We ran PBE on ordered In₀.₆Al₀.₄P in Imm2, #44 and found that its average electron effective mass is 0.11 m_e.

We ran WC on CdMg3S3Se in R3m and found that its average electron effective mass is 0.21 m_e.

When HfZrTiSiO₈ in P2, #3 is calculated with PBEsol, the average electron effective mass is 1.03 m_e.

When ordered Zn₀.₅Cd₀.₅In₂S₄ in F-43m, #216 is calculated with PBEsol, the average electron effective mass is 0.12 m_e.

We ran PBE+D3(BJ) on an isolated sheet of portlandite (CaH₂O₂) (1 layer) and found that its average electron effective mass is 0.76 m_e.

We ran PBEsol on LiCa₂Mg₂B₃N₆ in Fmmm, #69 and found that its average electron effective mass is 0.38 m_e.

When an isolated sheet of PtS₂ in P-3m1, #164 (2 layers) is calculated with r2SCAN+rVV10, the average electron effective mass is 0.39 m_e.

We ran PBE+D3(BJ) on Hf₂ZrS₂Se₄ in Cm, #8 (remark: doubtful) and found that its average electron effective mass is 0.43 m_e.

When ZnCdC2O6 in R-3 is calculated with GLLB-SC, the average electron effective mass is 0.67 m_e.

We ran PBEsol on Cs3Rb3Cl3I2Br in Cmm2 and found that its average electron effective mass is 0.31 m_e.

When Al2Ga2PAs2Sb in Cm is calculated with rev-vdW-DF2, the average electron effective mass is 0.09 m_e.

When ordered MoSSe₀.₅Te₀.₅ in Pm, #6 is calculated with PBE (remark: doubtful), the average electron effective mass is 0.85 m_e.

When ScAl₂BiO₆ in R3, #146 is calculated with SCAN, the average electron effective mass is 0.59 m_e.

We ran r2SCAN+rVV10 on ordered Na₀.₅Li₀.₅Ta₀.₅Nb₀.₅O₃ in R3, #146 (remark: doubtful) and found that its average electron effective mass is 2.16 m_e.

We ran PBE+D3(BJ) on ordered Hf₀.₈Zr₀.₂S₂ in C2/m, #12 (remark: doubtful) and found that its average electron effective mass is 0.58 m_e.

We ran PBE+D3(BJ) on an isolated sheet of β-GaS (1 layer) (remark: doubtful) and found that its average electron effective mass is 0.54 m_e.

When an isolated sheet of tetragonal BaSnF₄ (1 layer) is calculated with PBE+D3, the average electron effective mass is 0.82 m_e.

We ran PBEsol on LiGaSSe in Pmn2₁, #31 and found that its average electron effective mass is 0.25 m_e.

We ran PBE+D3 on an isolated sheet of BiSb₃Te₆ in Cm, #8 (2 layers) and found that its average electron effective mass is 0.09 m_e.

We ran PBE+D3(BJ) on BiSbSe2Te in R3m and found that its average electron effective mass is 0.12 m_e.

We ran r²SCAN on LiAgS in I4/mmm, #139 and found that its average electron effective mass is 0.37 m_e.

When PbSc2SnO6 in R3 is calculated with PBEsol, the average electron effective mass is 0.74 m_e.

We ran PBE on K₅SrCaP₃ in I-4m2, #119 and found that its average electron effective mass is 0.19 m_e.

We ran PBE on InBi2GaO6 in R3 and found that its average electron effective mass is 1.68 m_e.

When AgBiTeCl₂ in Cmcm, #63 is calculated with PBEsol, the average electron effective mass is 0.26 m_e.

We ran PBE on ordered YSc₀.₅In₁.₅Al₀.₅Ga₀.₅N₄ in Cm, #8 and found that its average electron effective mass is 0.15 m_e.

When CsRbSe₃ in Cmc2₁, #36 is calculated with PBE, the average electron effective mass is 0.48 m_e.

When ordered Mg₀.₃Cd₀.₅Hg₀.₂S₀.₂Se₀.₈ in Pm, #6 is calculated with LDA (remark: doubtful: the gap is so narrow that the bands may be inverted), the average electron effective mass is 0.05 m_e.

When a sheet of rhombohedral Bi2Te3 in R-3m (1 layer) is calculated with PBE+D3(BJ), the average electron effective mass is 0.09 m_e.

We ran r²SCAN on Ba₂ZrSnO₆ in Fm-3m, #225 and found that its average electron effective mass is 0.45 m_e.

When Ge₂Sb₂Se₅ in P-3m1, #164 is calculated with LDA (remark: doubtful: the gap is so narrow that the bands may be inverted), the average electron effective mass is 0.14 m_e.

We ran PBEsol on NaSc₂AgO₄ in C2/m, #12 and found that its average electron effective mass is 0.48 m_e.